With AM05, we obtain for antiperovskite Mn₃GaC (spins alternating (111) planes) (remark: doubtful: it includes the strain energy of another functional's geometry) an energy referenced to the solution from a ferromagnetic initial guess of 18.39 meV per Mn atom. Calculations on Mn₆GaSn in P-6m2 (spins alternating (0001) planes) with vdW-DF (remark: doubtful: it includes the strain energy of another functional's geometry) yield an energy referenced to the solution from a ferromagnetic initial guess of -95.78 meV per Mn atom.